Q: What does DFT (PBEsol) give for SnMn3STe3 [P3m1]?
A: The formation energy per atom is 0.0 eV/atom.